DFT results

Q: What does PBEsol give for a neutral Pd-on-Cm antisite in CmPd3 (Pm-3m) (32-atom cell)?
A: The spin polarization P close to the Fermi level is 0.13 %, the net spin magnetization integrated over the cell is 7.454 Bohr magnetons and the largest atomic spin magnetic moment is 6.609 Bohr magnetons.

Task: estimate the PBEsol result for the Ba_K defect in KBi2NbO6 (C2/c) (sublattice concentration 1/4) (remark: doubtful).
Answer: substitution energy -0.92 eV